DFT results

Ga3BP4 (P-4m2) by GFN1-xTB (tight binding) → lowest optical phonon at the zone centre (negative if imaginary) 73.85 cm⁻¹